Computed values

amorphous In-Zn oxide (In:Zn = 1:2), O atom (bonded to 1 In and 3 Zn; 3.19 Å from the defect) at an O vacancy holding one H (charge +1; as H on metal; the missing O was bonded to 5 Zn; nearest metals Zn at 1.9 Å, Zn at 2.0 Å, Zn at 2.1 Å, Zn at 2.4 Å and Zn at 2.5 Å) by DFT-r2SCAN (remark: such values missed their lab check; a learned potential made the glass) => quadrupole coupling C_Q of ¹⁷O 1.46 MHz, field-gradient asymmetry η 0.78
surface-fluorinated monoclinic HfO₂(1̄11) (F coverage: 18.3 atoms/nm²), reaction Hf* + 4 F* + 4 HNMe2(g) → Hf vacancy + Hf(NMe2)4(g) + 4 HF(g) at a top Hf atom (originally bonded to 6 F; already out on the surface, 6.3 Å from its lattice site), in a rebuilt form of the surface, 1.31 nm² cell by rev-vdW-DF2//r2SCAN+rVV10 (remark: r2SCAN+rVV10 missed its lab check on which materials etch; the surface has many rebuilt forms, and lower ones may exist; the surface is metastable, as it has a lower form) => overall reaction energy per atom removed 6.58 eV
bilayer of MoSiGeN4 (N-Si-N-Mo-N-Ge-N from the bottom) on MoSiGeN4 (N-Ge-N-Mo-N-Si-N from the bottom) with its upper layer shifted 5/6 of the cell's long diagonal from AbBcBbA AcCbCcA stacking, sites lettered from the bottom, anions in capitals, AbBcBbA BaAcAaB is at 1/3 by r2SCAN+rVV10 (remark: not checked against measurements) => energy relative to AbBcBbA BaAcAaB stacking 70.53 meV per unit cell, interlayer spacing between the facing atomic planes 3.299 Å
aqueous reaction Zr(OSiH₃)₂(OH)-OSiH₃ + F⁻ (Zr–O cleavage, Zr silicate cluster model), 3 further explicit waters, etchant at 1 mol/L, an alternative to the lowest path found, a path on which the metal first binds the new group by LC-ωPBE-D3(BJ)/SMD//B3LYP-D4 (remark: this method missed its lab check; the metal has fewer neighbors than in many solids, so may react far more easily than its film; the metal may hold too few waters; ωB97M-V's barriers on metals are below measured ones; forms with a further bridge, which can be much lower, were left out) => Gibbs energy barrier at 25 °C (largest rise from the reactants or any minimum reached first) 79.0 kJ/mol